PBEsol ΔSCF on HSE06 geometries predicts that an O atom (bonded to 2 Si at 1.60 to 1.67 Å with an angle of 137°; 3.2 Å from the defect's centre; 1.0 Å into the amorphous SiO2 from the Si/SiO2 interface at the channel's lower face) at a Si dangling bond (backed by three Si) (charge -1; 0.4 Å into the Si from the Si/SiO2 interface at the channel's lower face) in a stack of HfO2/SiO2 (Al-doped) on Si(001) (remark: atoms' shifts narrowly missed their lab check; one small model of the interface) has an EB(O 1s, with defect) − EB(O 1s, same atom without defect) of -0.43 eV, an initial-state contribution to the O 1s core-level shift relative to the same atom without the defect of -0.40 eV and a final-state contribution to the O 1s core-level shift relative to the same atom without the defect of -0.03 eV.

LAK ΔSCF on r²SCAN geometries predicts that an O atom (neighbours Ga at 1.86 Å (which has 4 O), Zn at 2.09 Å (3 O), In at 2.12 Å (6 O), Zn at 2.13 Å (4 O); 3.5 Å from the defect) at an O vacancy (charge 0; the missing O was bonded to 3 In and 1 Zn; nearest metals In at 1.8 Å, Zn at 1.8 Å, In at 2.2 Å, In at 2.9 Å and Zn at 3.7 Å) in In-Ga-Zn oxide (amorphous, 1:1:2 metal atomic ratio) (remark: not checked against measurements; a learned potential made the glass) has a core-electron binding energy shift ΔCEBE of O 1s from the O mean in the defect-free film of 0.07 eV.

LAK ΔSCF on r²SCAN geometries gives an O atom (neighbours Ga at 1.85 Å (which has 4 O), In at 2.08 Å (5 O), In at 2.09 Å (5 O)) in amorphous InGaZnO4 of low density (5.53 g/cm³) (defect-free, quenched sample 3) (remark: not checked against measurements; a learned potential made the glass) a core-electron binding energy shift ΔCEBE of O 1s from the O mean in the defect-free film of 0.04 eV.

HSE06 ΔSCF on r²SCAN geometries predicts that an O atom (of a hydroxyl; neighbours Ga at 2.01 Å (which has 5 O), Ga at 2.12 Å (6 O), In at 2.26 Å (5 O); H at 0.989 Å; 0.99 Å from the defect) at interstitial H (charge +1; as a hydroxyl; nearest metals Ga at 2.4 Å, Ga at 2.5 Å, Ga at 2.6 Å, Ga at 2.6 Å and In at 2.7 Å) in In-Ga-Zn oxide (amorphous, 1:4:1 metal atomic ratio) (remark: a learned potential made the glass; without the cell's charged background, about 0.2 eV higher per unit of positive charge) has a core-electron binding energy shift ΔCEBE of O 1s from the O mean in the defect-free film of 1.53 eV.

r²SCAN ΔSCF on r²SCAN+rVV10 geometries predicts that an O atom (bonded to Mo, and to Hf of the surface) of intact adsorbed MoO2Cl2 on fluorinated monoclinic HfO2(-111) surface (18.3 F/nm²) (adsorbed at an areal density of 0.76/nm²) (remark: not checked against measurements; the surface is metastable, as it has a lower form; a bond of the surface opens) has an O 1s CLS vs. Mo-bonded O in gas-phase MoO2Cl2 of -0.20 eV, an initial-state contribution to the oxygen 1s chemical shift from oxygen bonded to molybdenum in MoO2Cl2 vapour of 1.00 eV and a screening term in ΔEB(O 1s) relative to Mo-bound O in MoO2Cl2(g) of -1.20 eV.

PBEsol ΔSCF on HSE06 geometries gives an O atom (bonded to 1 Al at 1.82 Å and 2 Zr at 2.05 to 2.18 Å; 1.7 Å from the defect's centre; 1.3 Å into the amorphous ZrO2 from the interface) at an O vacancy (charge +1; spin moment 1 μB; 1.7 Å into the amorphous ZrO2 from the interface) in a stack of amorphous ZrO2/amorphous Al2O3 heterostructure (remark: atoms' shifts narrowly missed their lab check; one small model of the interface; the mean of any spin-split line; includes a wider rearrangement of the stack; the carrier is trapped on other atoms nearby) an EB(O 1s, with defect) − EB(O 1s, same atom without defect) of -0.20 eV.

LAK ΔSCF on r²SCAN geometries predicts that an O atom (of a hydroxyl; neighbours In at 2.10 Å (which has 5 O), Zn at 2.17 Å (5 O), In at 2.41 Å (4 O); H at 0.979 Å; 0.98 Å from the defect) at interstitial H (charge -1; as a hydroxyl; nearest metals Zn at 2.3 Å, In at 2.5 Å, Ga at 2.6 Å, In at 2.8 Å and In at 3.4 Å) in In-Ga-Zn oxide (amorphous, 3:2:1 metal atomic ratio) (remark: a learned potential made the glass; it may ionize in a larger cell; metals trap two of the electrons, and in HSE06 such forms are almost never as stable as charge +1; without the cell's charged background, about 0.2 eV higher per unit of positive charge) has a core-electron binding energy shift ΔCEBE of O 1s from the O mean in the defect-free film of 1.21 eV.

PBEsol ΔSCF on r²SCAN geometries gives the fluorine–fluorine complex (FO–FO) in rutile (titanium dioxide) (charge +2, atom: O with 3 Ti at 1.82 to 2.02 Å, 3.9 Å from the defect) (remark: such values missed their lab check) an O 1s core-level shift relative to the perfect crystal of 0.26 eV.

PBEsol ΔSCF on HSE06 geometries predicts that an O atom (bonded to 2 Si at 1.61 to 1.63 Å with an angle of 143°; 4.8 Å from the defect's centre; 3.2 Å into the amorphous SiO2 from the interface at the Ga face (0001) of GaN) at an O vacancy (charge 0; 1.2 Å into the amorphous SiO2 from the interface at the Ga face (0001) of GaN) in a stack of SiO2/GaN stack with interfaces on the polar GaN faces (remark: atoms' shifts narrowly missed their lab check; one small model of the interface) has an O 1s core-level shift with respect to the mean binding energy in the interior of a-SiO2 without the defect of -0.20 eV, an oxygen 1s chemical shift excluding final-state screening, referred to the average photoemission line inside the amorphous SiO2 film without the defect of 0.04 eV and a core-hole relaxation contribution to the O 1s chemical shift vs. the defect-free a-SiO2 interior average of -0.24 eV.

HSE06 ΔSCF on r²SCAN geometries predicts that an O atom (neighbours Ga at 1.84 Å (which has 4 O), Ga at 1.84 Å (4 O), Zn at 2.05 Å (4 O); 2.13 Å from the defect) at an O vacancy (charge +2; the missing O was bonded to 1 Ga and 2 Zn; nearest metals Ga at 1.9 Å, Zn at 2.9 Å, Ga at 2.9 Å, Zn at 3.0 Å and Zn at 3.1 Å) in amorphous Ga-Zn oxide (Ga:Zn = 2:1) (remark: not checked against measurements; a learned potential made the glass; without the cell's charged background, about 0.2 eV higher per unit of positive charge) has a core-electron binding energy shift ΔCEBE of O 1s from the O mean in the defect-free film of 0.29 eV.

RPBE ΔSCF on r²SCAN+rVV10 geometries predicts that an O atom (bonded to 2 Si and Ti of the surface) of reacted NO (split into N (on Si and Ti) and O (on Si and Ti)) on clean (001) face of TiSi2 in the C54 structure (adsorbed at an areal density of 0.64/nm²) (remark: not checked against measurements; the thin slab distorts; the surface is metastable, as it has a lower form; other products may be lower) has an O 1s binding energy shift relative to O bonded to 2 H in gas-phase H2O, with the work function of the adsorbate-free surface added of -4.83 eV.

HSE06 ΔSCF gives an O atom (bonded to 2 Si at 1.62 to 1.67 Å with an angle of 128°; 5.7 Å from the defect's centre; 1.0 Å into the amorphous SiO2 from the interface) at interstitial H (charge -1; 4.5 Å into the Si from the interface) in a stack of SiO2-covered Si(110) (remark: atoms' shifts narrowly missed their lab check; one small model of the interface) an EB(O 1s, with defect) − EB(O 1s, same atom without defect) of -0.31 eV.

HSE06 ΔSCF on r²SCAN geometries gives an O atom (neighbours Zn at 1.97 Å (which has 4 O), In at 2.11 Å (6 O), In at 2.22 Å (5 O), In at 2.34 Å (6 O); 2.72 Å from the defect) at an O vacancy holding one H (charge +1; as H on metal; the missing O was bonded to 2 In and 2 Zn; nearest metals Zn at 1.8 Å, Zn at 1.9 Å, In at 2.2 Å, In at 2.6 Å and Ga at 3.4 Å) in In-Ga-Zn oxide (amorphous, 2:1:2 metal atomic ratio) (remark: not checked against measurements; a learned potential made the glass; without the cell's charged background, about 0.2 eV higher per unit of positive charge) a core-electron binding energy shift ΔCEBE of O 1s from the O mean in the defect-free film of 0.28 eV.

r²SCAN ΔSCF on HSE06 geometries predicts that an O atom (bonded to 1 Si at 1.69 Å and 2 Sn at 2.05 to 2.08 Å; 0.7 Å into the rutile SnO2 from the interface) in a stack of amorphous SiO2 on rutile SnO2(101) (remark: atoms' shifts narrowly missed their lab check; one small model of the interface) has a core-level O 1s binding-energy shift (relative to the mean line inside the rutile SnO2) of 1.05 eV.

r²SCAN ΔSCF predicts that a carbon dopant on an aluminum site (CAl) in alpha-alumina (R-3c, rhombohedral) (charge +1, atom: O with 1 C at 1.30 Å and 1 Al at 2.01 Å, 1.3 Å from the defect) (remark: such values missed their lab check) has an O 1s core-level shift relative to the perfect crystal of 2.84 eV, an initial-state O 1s binding-energy shift with respect to the pristine crystal of 2.93 eV and a screening contribution to the O 1s binding-energy shift with respect to the pristine crystal of -0.09 eV.

r²SCAN ΔSCF gives a tin dopant on a hafnium site (SnHf) in zircon-type hafnium silicate (charge 0, atom: O with 1 Si at 1.63 Å, 1 Sn at 2.09 Å and 1 Hf at 2.26 Å, 2.1 Å from the defect) (remark: such values missed their lab check) an O 1s core-level shift relative to the perfect crystal of 0.14 eV, an initial-state O 1s binding-energy shift with respect to the pristine crystal of 0.23 eV and a screening contribution to the O 1s binding-energy shift with respect to the pristine crystal of -0.09 eV.